compound	space group	system	method	calculated energy band gap [eV]	measured
Pb<sub>2</sub>CdI<sub>6</sub>	P-31m	nanosheet, 1-layer	HSE06+D3	3.4	-
Mg2AgAlS4	I-42m	-	HSE	3.5	-
Hf<sub>4</sub>Bi<sub>7</sub>Sb	I-42m	-	HSE12s+SOC	0.0	-
YScAgCu	F-43m	(110) slab, 4.8 Å thick layer	HSE12	0.0	-
α-cristobalite BeF<sub>2</sub>	P4<sub>1</sub>2<sub>1</sub>2	-	GW (G0W0 from r2SCAN)	12.9	-
InGaSb<sub>2</sub>	Pmc2<sub>1</sub>	-	HSE	0.4	Ga0.5In0.5Sb (alloy, F-43m): band gap 0.43 eV
La<sub>2</sub>Pd<sub>2</sub>Sn	P4/mbm	-	r²SCAN	0.0	-
NbRh<sub>3</sub>	Pm-3m	-	GGA-PBEsol	0.0	-
Zn<sub>2</sub>CdS<sub>2</sub>Se	Cmc2<sub>1</sub>	-	r²SCAN	2.0	-
Heusler MnCu<sub>2</sub>In	-	(110) slab, 8.6 Å thick layer	SCAN+rVV10	0.0	-
HfSnO<sub>4</sub>	P2/c	(001) slab, 10.5 Å thick layer	HSE	4.1	-
HfNb<sub>2</sub>N	P4/nmm	(101) slab, 9.3 Å thick layer	GGA-PBEsol	0.0	-
Cs<sub>2</sub>OsO<sub>2</sub>F<sub>4</sub>	C2/m	(010) slab, 9.5 Å thick layer	r²SCAN	0.9	-
ZrCuSn	P-6m2	(11-20) slab, 8.8 Å thick layer	SCAN+rVV10	0.0	-
Zr<sub>3</sub>Fe<sub>2</sub>Cu	P4/mmm	(110) slab, 8.8 Å thick layer	GGA-PBEsol	0.0	-
CaPtAl	Pnma	(100) slab, 3.5 Å thick layer	r2SCAN+D3(BJ)-ATM+SOC	0.0	-